Computed values

Mo at the Σ11 (113)[1-10] symmetric tilt grain boundary in fcc Ir, substituting for Ir 1.3 Å from the boundary plane, one solute atom per 0.86 nm² | DFT (r2SCAN) (remark: this method missed its lab check) | solute binding energy relative to a substitutional site in bulk Ir, negative if bound: 0.06 eV